delafossite CuFeO2, (01-12)-oriented surface; r2SCAN+U; E_vac − E_VBM 5.40 eV
Ta3GaSi in Pmc21; r²SCAN; ρ 13.29 g/cm³; energy above the lowest-energy combination of other phases 28 meV/atom; cohesion energy 6.79 eV atom⁻¹; N(E_F) 0.25 per eV per atom
TaWB in Cmcm, (170)-oriented surface; r²SCAN; work function Φ 4.83 eV
ThMoSi2 in Pnma; r2SCAN+rVV10; ΔE_f -0.61 eV atom⁻¹
MgTeO4 in P2/c, (010)-oriented surface; r²SCAN; E_vac − E_VBM 7.64 eV
AgCuZnSnTe4 in I-4; HSE; computed bandgap energy 0.63 eV
InS in Pnnm, Pd on In's site; r2SCAN, against HSE06's band edges; donor ionisation energy (E_C − E_D) 1.87 eV; acceptor energy level E_A measured from the top of the valence band 1.04 eV; distance of the deepest charge transition level from the closer band edge 1.04 eV
BiCdO2Cl in P21/m; HSE; computed bandgap energy 4.17 eV
Cu2HgSiTeS3 in Cm, interstitial Cd atom (Cd_i); the study of a defect (r2SCAN, against HSE06's band edges); defect formation energy E_f (E_F at midgap, most favorable chemical potentials) 1.84 eV; interstitial formation energy at mid-gap (elemental reference) 1.04 eV
Heusler Cu2TiAl, (110)-oriented surface; r²SCAN (remark: on (110), N next to Ti, H to Cu and Ti); energy barrier for NH3 dissociation from the molecularly adsorbed state (r²SCAN) 1.00 eV; DFT-r2SCAN transition-state energy for bond cleavage in NH3 -0.318 eV; dissociative chemisorption energy of NH3 with fragments on neighbouring sites at the r²SCAN level -1.66 eV
Ir2TaGa in P4/mmm; r²SCAN; net spin moment 0.00 μB/atom
Ge4SeS3 in P-1; r2SCAN+D4; volume per atom 22.0 Å^3/atom
SnSe3 in Cmcm, (131)-oriented surface; r2SCAN+rVV10 (remark: perhaps lowered by a distortion); surface formation energy 0.20 J/m²
Hf2(CN2)N2 in P-3m1; the study of doping limits (r2SCAN, against HSE06's band edges); n-type doping limit below the conduction band minimum 0.564 eV; Fermi-level limit for hole doping, measured upward from the top of the valence band 0.70 eV
Zr5MoN6 in C2/m; r²SCAN (remark: 93% if the elements aren't told apart); largest {hkl} Wulff area fraction 60.5 %
trirutile MgTa2O6, (110)-oriented surface; band alignment (HSE06, as a correction to r2SCAN); E_CBM − E_CBM(InP) at the HSE06 level 0.04 eV; HSE06 valence band offset (hole barrier) from InP 3.07 eV; HSE06 barrier min(Φ_e, Φ_h) for injection from InP at the most stable surface 0.04 eV
MgZr3N in Pm-3m, interstitial O atom (O_i); r²SCAN; O–host binding energy for a single guest atom 4.87 eV; relaxation volume of one O interstitial 1.7 Å³; change in total cell magnetisation on addition of one oxygen atom 0.00 Bohr magnetons
NaMg3Al8 in P3m1; r²SCAN; ΔE_f 0.01 eV atom⁻¹
TiNi2Rh in P4/mmm, (101)-oriented surface; r²SCAN; surface formation energy 2.69 J/m²
BaAl2Se4 in Cccm; HSE; computed smallest direct gap 4.14 eV; computed band gap with SOC 3.90 eV
BaZnOTe in Cmcm, (010) surface; r2SCAN+rVV10; surface formation energy 0.37 J/m²
CdZnGe2As4 in I-4, (100)-oriented surface; r²SCAN; surface formation energy 0.66 J/m²
SrSnO3 in R-3, neutral O vacancy; r²SCAN; change in net spin moment caused by a single vacancy 0.00 Bohr magnetons
Ni3RhGe2 in Pmc21, (010)-oriented surface, NSP calculation; r²SCAN; work function Φ 4.78 eV
Ti15OsSi16 in Cm; r²SCAN; G 95 GPa; Young's modulus 238 GPa
CaSn2P2 in P63/mmc, Ca-site vacancy (VCa); the study of a defect in DD-RSH-CAM (with r2SCAN+rVV10's lattice and size correction); DD-RSH-CAM depth of the defect's deepest level from the nearer band edge 0.17 eV
Ba(SCN)Cl in P21/m; HSEsol; computed smallest direct gap 5.25 eV; computed band gap with SOC 5.14 eV; ρ 3.39 g/cm³; energy above the lowest-energy combination of other phases 129 meV/atom
WCr2 in I4/mmm, (211)-oriented surface; r²SCAN; work function Φ 4.09 eV
NaTaN2 in I-42d, (101)-oriented surface; r²SCAN; E_vac − E_VBM 3.66 eV
SrCa2CdO4 in Cmmm, (201)-oriented surface; r²SCAN; surface formation energy 0.68 J/m²
Zn2GaPN4 in I-4; r²SCAN; ρ 5.63 g/cm³; energy above the lowest-energy combination of other phases 12 meV/atom; cohesion energy 4.14 eV atom⁻¹
monoclinic Nb6C5 in C2/m, dilute Bi solute; GGA-PBEsol; enthalpy of solution of Bi substituting for Nb 5.53 eV; heat of solution of bismuth on the niobium sublattice at the solubility limit 5.53 eV; change in supercell volume on replacing one niobium atom with bismuth 8.9 Å³